First-principles data

formula & space group & system & functional & remark & result & experiment \\
\hline
Bi2ScAlO6 & R3 & +1.5% biaxial strain in the (0001) plane, other dimensions held & DFT (r2SCAN) & - & E(ε) − E(0) 5.673 meV/atom; average in-plane normal stress (+ tensile, − compressive) 4.661 GPa & - \\
trigonal Hf2SnPtS8 & P3m1 & - & optB88-vdW & - & average electron effective mass 0.55 m_0 & - \\
Ti & P6/mmm & +0.75% uniaxial strain along [0001] & hybrid DFT (HSE06) & without LO-TO splitting & maximum zone-center phonon frequency (no LO-TO splitting) 248 1/cm & - \\
orthorhombic In3Ga2P3As2 & Imm2 & (001) in-plane biaxial strain of +2%, no out-of-plane cell relaxation & hybrid DFT (HSE06) & without LO-TO splitting & maximum zone-center phonon frequency (no LO-TO splitting) 334 1/cm & - \\
Al2AsP & P-4m2 & - & r2SCAN+D3(BJ) & - & atomic volume 21 Å³/atom & - \\
ScIrNiIn & F-43m & - & DFT-PBEsol & - & DOS within ~0.2 eV of EF 0.598 states/eV per atom; mean Fermi speed 4.712 10⁵ m/s; orientationally averaged unscreened plasma frequency 5.232 eV; ρ0λ averaged over transport directions 9.972 10⁻¹⁶ Ω m² & - \\
L10 CoPt & P4/mmm & ε_[001] = -2%, uniaxial & PBEsol+DMFT & - & calculated E_gap 0.0 eV & unstrained CoPt (phase not stated): band gap = 0 eV (metallic, no gap) \\
trigonal Cd3HgZn2Se6 & P3m1 & - & DFT-PBEsol & - & bulk modulus K 55 GPa & - \\
rhombohedral Ba2BiNbO6 & R-3 & - & HSE06+BSE & - & BSE refractive index at 589 nm 2.562 & - \\
monoclinic Ca5VO6 & C2/m & - & hybrid DFT (HSE06) & not the ground state & maximum local spin moment 2.465 μB & - \\
rhombohedral InAl3As4 & R3m & - & GW (G0W0 from PBEsol) & - & calculated E_gap 1.5 eV & - \\
cubic Rb4Ta3NbO12 & Im-3m & in the K4Ta3NbO12 lattice & hybrid DFT (HSE06) & - & calculated min. direct gap 3.354 eV & - \\
cubic HfNi3 & Pm-3m & - & hybrid DFT (HSE06) & - & atomic volume 13 Å³/atom & - \\
orthorhombic Ga5AlN6 & Cmmm & ε_biax = -1% in the (001) plane & HISS & - & calculated min. direct gap 3.543 eV & - \\
orthorhombic Bi4TeSO12 & C222 & - & DFT-PBEsol & - & static dielectric constant ε0 43 & - \\
Hg2AgAlTe4 & I-42m & - & DFT (r2SCAN) & without LO-TO splitting & maximum zone-center phonon frequency (no LO-TO splitting) 296 1/cm & - \\
Ba2TiMnSe6 & P-3m1 & - & DFT (LDA) & not the ground state & magnetization M 0.3 Bohr magnetons per atom & - \\
InAl2N3 & P3m1 & +3% uniaxial strain along [0001] & MACE-MPA-0 (machine-learned potential) & - & E(ε) − E(0) 11.63 meV/atom; uniaxial stress σ (positive in tension) 10.11 GPa & - \\
triclinic Ge4RuP4 & P1 & ε_biax = +1.5% in the (001) plane & DFT-PBEsol & - & calculated min. direct gap 1.060 eV & - \\
rhombohedral NaOsF6 & R-3m & - & r2SCAN+D3(BJ) & - & hole effective mass mh* harmonically averaged over directions 4.605 m_0; maximum local spin moment 1.667 μB & - \\
triclinic SrK2SiS3Se & P1 & - & DFT-PBEsol & - & density ρ 2.973 g/cm^3; ⟨dNN⟩ 2.494 Å; lattice parameter a 6.202 Å; b-axis lattice constant 6.305 Å; unit cell dimension c 6.345 Å; average of the 5 shortest interatomic distances from the K site 3.187 Å & - \\
cubic ZrPtCoAl & F-43m & - & PET-OMat-S (machine-learned potential) & not the ground state & frequency of the lowest Γ-point optical mode (negative values denote imaginary frequencies) 124.3 1/cm & - \\
CaLaAsS & R3m & - & DFT (r2SCAN) & - & calculated E_gap 1.0 eV & - \\
trigonal GeSi2 & P-3m1 & - & optB88-vdW & - & atomic volume 22 Å³/atom & - \\